Calculations on the reaction Si2H6* → SiH3SiH2* + H* on Ru(0001) precovered with 5.9 Cl per nm² (1.02 nm² cell) with harmonic transition-state theory on r2SCAN+rVV10//rev-vdW-DF2 (remark: the same calculation in rev-vdW-DF2 missed its lab check on clean surfaces' barriers; an adsorbate has partly split) yield a log10 of the reverse rate coefficient in s⁻¹ per surface site at 300 °C, for unit coverages of the reacting species of 6.8.

With harmonic transition-state theory on RPBE//rev-vdW-DF2, we obtain for the reaction Rh(EtCp)(cod)* → Rh(cyclo[CH2CH2CHCHCH2CHCHCH])(EtCp)* + H* on Rh(111) (cod: 1,5-cyclooctadiene) (remark: an adsorbate's ring lies on the surface, and has nearly left its metal) a log10 of the reverse rate coefficient in s⁻¹ per surface site at 300 °C, for unit coverages of the reacting species of 3.9.